Simulation summary

AlN(0001) with 3/4 ML NH2 and 1/4 ML NH3 on the top-layer Al atoms, reaction N-H* + MoOCl4 → N-MoOCl3* + HCl, 1.00 nm² supercell by r2SCAN+rVV10 (remark: other bonds change too; the polar slab has an unscreened field) -> newly formed Mo-N bond length in the product 1.77 Å
a-Si3N4 with 4.3 NH2/nm² and 4.3 NH/nm², reaction N-H* + MoO2(acac)2 → N-MoO2(acac)* + Hacac (MoO2(acac)2 = bis(acetylacetonato)dioxomolybdenum), 2.33 nm² supercell by r2SCAN+rVV10 (remark: its edge-sharing tetrahedra may be unusually reactive; one patch of a glass that a learned potential made; the slab has a lower form) -> newly formed Mo-N bond length in the product 1.94 Å